| Compound | System | Method | Remark | Spin-resolved specific resistance (spin up) [fΩ m²] | Spin-down channel area-specific resistance [fΩ m²] |
|---|---|---|---|---|---|
| Co substituting for Al at the Σ5 (310)[001] symmetric tilt grain boundary in CsCl-type RuAl | 3.55 solute atoms per nm² | PBEsol + Landauer transport | the same calculation in r2SCAN missed its lab check on pure metals' clean boundaries; what a magnetic solute adds depends strongly on the functional; may not be converged | 4.67 | 4.79 |
| Co impurity at the hcp Ru (11-24)[1-100] symmetric tilt GB | solute in place of Ru, solute density per area 3.1 nm⁻² | r2SCAN + Landauer transport | this method missed its lab check on pure metals' clean boundaries; the functionals differ widely on the added resistance; what a magnetic solute adds depends strongly on the functional; the functionals differ on the solute's moment; may not be converged | 1.62 | 1.57 |
| fcc Cu(111) / 4 atomic planes of CsCl-type RuAl(110) / fcc Cu(111) junction | layer sequence from the bottom, lattice-matched with 18:8:18 surface cells, maximum strain of 1.6%, close-packed rows unrotated, leads aligned with each other | PBEsol + Landauer transport | the same calculation in r2SCAN missed its lab check on sharp joins of pure metals; an idealized interface; its magnetic state is unsure | 3.45 | 3.45 |
| Mn at the Σ = 9 (221)[1-10] symmetric tilt grain boundary in fcc Cu | solute in place of Cu, solute density per area 2.61 nm⁻² | r2SCAN + Landauer transport | this method missed its lab check on pure metals' clean boundaries; the functionals differ widely on the added resistance; what a magnetic solute adds depends strongly on the functional; may not be converged | 0.481 | 0.642 |
| Co at the Σ5 (210)[001] symmetric tilt grain boundary in fcc Rh | solute in place of Rh, solute density per area 6.19 nm⁻² | r2SCAN + Landauer transport | this method missed its lab check on pure metals' clean boundaries; what a magnetic solute adds depends strongly on the functional; may not be converged | 1.08 | 1.23 |
| the fcc Cu(111) / C40 VSi2(0001) junction | listed from the bottom up, matched at 3:1 surface cells, strained by up to 1.7%, close-packed rows parallel | r2SCAN + Landauer transport | this method missed its lab check on sharp joins of pure metals; an idealized interface; its magnetic state is unsure | 7.08 | 6.86 |
| Mn on the Si site at the (110) twin boundary in MnP-type NiSi | segregant areal density 1.47 nm^-2 | r2SCAN + Landauer transport | this method missed its lab check on pure metals' clean boundaries; what a magnetic solute adds depends strongly on the functional; may not be converged | 2.56 | 2.71 |
| Mn at the Σ19 (116)[1-10] symmetric tilt grain boundary in bcc Mo | substituting for Mo, 3.27 solute atoms per nm² | r2SCAN + Landauer transport | this method missed its lab check on pure metals' clean boundaries; what a magnetic solute adds depends strongly on the functional; the functionals differ on the solute's moment; may not be converged; the boundary changed form in its last relaxation | 1.60 | 1.41 |
| bcc W/B20 CoSi interface with W(110) ∥ CoSi(001) as the contact planes | stack order bottom → top, 8:3 coincidence-lattice match, strained by at most 1.9%, twist angle 10° between consecutive crystals' close-packed rows | LDA + Landauer transport | the same calculation in r2SCAN missed its lab check on sharp joins of pure metals; an idealized interface; sensitive to the cell, as the crystal has few channels; its magnetic state is unsure | 40.0 | 40.0 |
| CsCl-type NiAl Σ3 (111)[1-10] symmetric tilt boundary with Co replacing Al | segregant areal density 3.52 nm^-2 | LDA + Landauer transport | the same calculation in r2SCAN missed its lab check on pure metals' clean boundaries; what a magnetic solute adds depends strongly on the functional; may not be converged | 1.99 | 2.84 |
| metal stack of fcc Ir(111), 2 atomic planes of hexagonal close-packed Ti(0001), and fcc Ir(111) | bottom-to-top order, 16:13:16 commensurate interface supercell (surface cells per layer), max. strain 1.8%, layer-to-layer twist of close-packed rows 14°, then 14°, top and bottom electrodes aligned | LDA + Landauer transport | the same calculation in r2SCAN missed its lab check on sharp joins of pure metals; an idealized interface; a layer is distorted or partly rebuilt; its magnetic state is unsure; a lower structure may exist | 3.21 | 3.21 |
| Mn at the Σ = 9 (221)[1-10] symmetric tilt grain boundary in fcc Ir | solute in place of Ir, solute density per area 4.51 nm⁻² | r2SCAN + Landauer transport | this method missed its lab check on pure metals' clean boundaries; what a magnetic solute adds depends strongly on the functional; may not be converged | 1.53 | 1.94 |
| Σ9 (114)[1-10] symmetric tilt grain boundary in bcc V | - | LDA + Landauer transport | the same calculation in r2SCAN missed its lab check; its magnetic state is unsure; may not be converged | 1.18 | 1.18 |
| Ti_Al substitution at the Σ5 (210)[001] STGB in Cu3Au-type Al3Sc | segregant areal density 0.89 nm^-2 | LDA + Landauer transport | the same calculation in r2SCAN missed its lab check on pure metals' clean boundaries; what a magnetic solute adds depends strongly on the functional; the functionals differ on the solute's moment; may not be converged; its magnetic state is unsure | 3.94 | 3.94 |
| Σ9 (114)[1-10] symmetric tilt grain boundary in rock-salt ZrN | - | PBEsol + Landauer transport | the same calculation in r2SCAN missed its lab check on pure metals' clean boundaries; its magnetic state is unsure | 5.01 | 5.14 |
| Co solute at the Σ9 (114)[1-10] STGB in bcc W | solute in place of W, solute density per area 4.69 nm⁻² | r2SCAN + Landauer transport | this method missed its lab check on pure metals' clean boundaries; what a magnetic solute adds depends strongly on the functional; the functionals differ on the solute's moment; may not be converged | 3.41 | 2.85 |
| C11b MoSi2 (112)[1-10] symmetric tilt GB with Mn on Mo sites | segregant areal density 4.89 nm^-2 | r2SCAN + Landauer transport | this method missed its lab check on pure metals' clean boundaries; the functionals differ widely on the added resistance; what a magnetic solute adds depends strongly on the functional; the functionals differ on the solute's moment; may not be converged; sensitive to the cell, as the crystal has few channels | 50.1 | 31.3 |
| the L10 TiAl(101) / 7 atomic planes of Ta-terminated rock-salt TaN(111) / L10 TiAl(101) junction | listed from the bottom up, matched at 8:13:8 surface cells, strained by up to 1.2%, each crystal's close-packed rows turned from the last one's by 14° then 14°, the two leads aligned | LDA + Landauer transport | the same calculation in r2SCAN missed its lab check on sharp joins of pure metals; an idealized interface; its magnetic state is unsure | 4.90 | 4.90 |
| the bcc W(110) / about 7 Å of melt-quenched WO2 / bcc W(110) junction | the lowest in energy of 3 small samples, listed from the bottom up, close-packed rows parallel | LDA + Landauer transport | the same calculation in r2SCAN missed its lab check on sharp joins of pure metals; a learned potential made the glass; the film has reacted with the leads; its magnetic state is unsure | 13.8 | 13.8 |
| the (31-43) twin boundary in hcp Ti | - | PBEsol + Landauer transport | the same calculation in r2SCAN missed its lab check; may depend on the cell's size; its magnetic state is unsure | 5.50 | 5.50 |
| the C54 TiSi2(001) / 4 atomic planes of hcp Ti(0001) / C54 TiSi2(001) junction | listed from the bottom up, matched at 7:19:7 surface cells, strained by up to 1.2%, each crystal's close-packed rows turned from the last one's by 11° then 11°, with a the shortest axis and c the longest | r2SCAN + Landauer transport | this method missed its lab check on sharp joins of pure metals; an idealized interface; a lower structure may exist | 8.49 | 8.50 |
| the Σ7 (321) twin boundary in B20 CoSi | - | LDA + Landauer transport | the same calculation in r2SCAN missed its lab check on pure metals' clean boundaries; sensitive to the cell, as the crystal has few channels; its magnetic state is unsure | 60.1 | 60.1 |
| bcc-Mo(110)/fcc-Cu(111) interface at an interfacial O coverage of 28.4 atoms nm⁻² | stack order bottom → top, 11:14 coincidence-lattice match, strained by at most 1.7%, twist angle 4° between consecutive crystals' close-packed rows | LDA + Landauer transport | the same calculation in r2SCAN missed its lab check on sharp joins of pure metals; an idealized interface; its magnetic state is unsure | 8.84 | 8.84 |
| the C40 VSi2(0001) / 7 F atoms per nm² / C40 VSi2(0001) junction | listed from the bottom up, close-packed rows parallel | PBEsol + Landauer transport | the same calculation in r2SCAN missed its lab check on sharp joins of pure metals; an idealized interface; its magnetic state is unsure; a lower structure may exist | 10.1 | 11.4 |
| C54 TiSi2(001) / 4 atomic planes of hcp Ti(0001) / bcc Mo(110) junction | stack read upward, surface cells matched 7:19:21, imposed strain up to 2.9%, close-packed-row misorientation 11° at the first interface and 0° at the second, lattice constants increasing from a to c | r2SCAN + Landauer transport | this method missed its lab check on sharp joins of pure metals; an idealized interface; a lower structure may exist | 8.64 | 8.31 |
| Co substituting for Si at the Σ3 (112)[1-10] symmetric tilt grain boundary in fluorite CoSi2 | segregant areal density 2.89 nm^-2 | r2SCAN + Landauer transport | this method missed its lab check on pure metals' clean boundaries; what a magnetic solute adds depends strongly on the functional; the functionals differ on the solute's moment; may not be converged | 3.77 | 4.25 |
| Mn substituting for Ti at the (011) twin boundary in C54 TiSi2 | 0.88 solute atoms per nm², with a the shortest axis and c the longest | LDA + Landauer transport | the same calculation in r2SCAN missed its lab check on pure metals' clean boundaries; the solute hardly binds there; the solute's site lies off the boundary plane; what a magnetic solute adds depends strongly on the functional; the functionals differ on the solute's moment; may not be converged; its magnetic state is unsure | 2.16 | 2.16 |
| CsCl-type NiAl(110) / about 10 Å of melt-quenched Ti2ON / CsCl-type NiAl(110) junction | ground state among 3 small samples only, first-named layer at the bottom, close-packed rows parallel across the stack | LDA + Landauer transport | the same calculation in r2SCAN missed its lab check on sharp joins of pure metals; a learned potential made the glass; its magnetic state is unsure | 7.91 | 7.91 |
| bcc Mo(110) / D022 Al3V(112) junction | stack order bottom → top, 11:3 coincidence-lattice match, strained by at most 0.7%, twist angle 18° between consecutive crystals' close-packed rows | LDA + Landauer transport | the same calculation in r2SCAN missed its lab check on sharp joins of pure metals; an idealized interface; sensitive to the cell, as the crystal has few channels; its magnetic state is unsure | 17.9 | 17.8 |
| θ-CuAl2 (101)[010] STGB containing Co substituted for Al | segregant areal density 1.08 nm^-2 | r2SCAN + Landauer transport | this method missed its lab check on pure metals' clean boundaries; a lower structure of the clean boundary exists; what a magnetic solute adds depends strongly on the functional; the functionals differ on the solute's moment; may not be converged | 1.39 | 1.54 |
| bcc W(110) / 1 atomic plane of hcp Ti(0001) / bcc W(110) junction | stack given from the bottom up, 15/14/15 in-plane cell matching, maximum strain 1.3%, parallel close-packed rows | LDA + Landauer transport | the same calculation in r2SCAN missed its lab check on sharp joins of pure metals; an idealized interface; a layer is distorted or partly rebuilt; its magnetic state is unsure | 1.97 | 1.97 |